DFT results

Crystal  Symmetry  Theory  max(me*, mh*) over all directions [mₑ]
Tl₄SnS₃  I4cm  r2SCAN+rVV10  0.69
PtSnS  P2₁3  r2SCAN+rVV10  1.62